Calculations on rock salt hafnium mononitride in Fm-3m (+2.4% biaxial strain in the (111) plane) with PBE yield a density of states within about 0.2 eV of the Fermi level of 0.304 states/eV per atom, a mean Fermi velocity of 10.68 10⁵ m/s and a mean in-plane stress, positive in tension of 10.03 GPa.

Calculations on beryllium rhenium nitride (BeReN2) in P63/mmc with TPSS yield a density of states within about 0.2 eV of the Fermi level of 0.511 states/eV per atom.

Calculations on intermetallic Au3CdSn in P3m1 with AM05 yield a density of states within about 0.2 eV of the Fermi level of 0.288 states/eV per atom.

With PBEsol, we obtain for vanadium hafnium silicide (V2HfSi) in Fm-3m (remark: doubtful) a density of states within about 0.2 eV of the Fermi level of 0.965 states/eV per atom and a mean Fermi velocity of 1.904 10⁵ m/s.